crystal	system	method	remark	log10 of the surface reaction rate constant relative to the adsorbed state, k in s⁻¹, T = 250 °C
hydroxylated monoclinic ZrO2(-111) facet bearing 4.5 bridging OH groups per square nanometer	reaction [C6H6N]* + Hf(NMe2)4 → NMe2* + [C6H6N]Hf(NMe2)3* (Hf(NMe2)4 = tetrakis(dimethylamido)hafnium) at a full inhibitor layer of aniline (bound by aniline + OH* → C6H6N* + H2O; 2.3 per nm²), 1.33 nm² supercell, gas pressure 10 Pa	transition-state theory on rev-vdW-DF2//r²SCAN+rVV10	not checked against measurements; from a constrained structure, not a true saddle; the top may be a constrained point on the way into the layer; with estimated vibrations	2.4
Si0.5Ge0.5(100)-(2×1), with one H on each dimer atom	reaction Ge-H* + Si2H6 → Ge-SiH3* + SiH4, 1.22 nm² cell, gas at 10 Pa	transition-state theory on HSE06-D3(BJ)//r²SCAN+rVV10	r2SCAN+rVV10 missed its lab check on sticking probabilities; one random arrangement of the alloy; with estimated vibrations	-8.0
clean (110) facet of W	reaction HfCp2Me2 → Hf(C5H5)2Me* + Me* (HfCp2Me2 = bis(cyclopentadienyl)dimethylhafnium) at a full inhibitor layer of butylphosphonic acid (bound by BuPO3H2 → PC4H10O3* + ½ H2; 5.4 per nm²), 1.48 nm² supercell, gas pressure 10 Pa	transition-state theory on rev-vdW-DF2//r²SCAN+rVV10	not checked against measurements; a surface atom is drawn up, over an unknown barrier; from a constrained structure, not a true saddle; its electronic state is in doubt; the inhibitors move aside, over an unknown barrier; with estimated vibrations	-103.2
clean (0001) facet of Ru	reaction [C5H5N]* + Ru(tmm)(CO)3 → [C5H5N]Ru(tmm)(CO)2* + CO (Ru(tmm)(CO)3 = tricarbonyl(trimethylenemethane)ruthenium) at a full inhibitor layer of pyridine (bound by pyridine → pyridine*; 2.5 per nm²), 1.57 nm² supercell, gas pressure 10 Pa	transition-state theory on rev-vdW-DF2//r²SCAN+rVV10	not checked against measurements; an unconfirmed saddle; with estimated vibrations	-3.8